First-principles data

Calculations on a Sn-for-Sb substitution (SnSb) (site 2 of 3) in La$_2$AuSb$_4$ (space group P$\bar{4}$m2) (Sn doping level: 6.25%) with vdW-DF-C09 yield a N(E) within ~0.4 eV of E$_F$ of 0.460 states/eV per atom.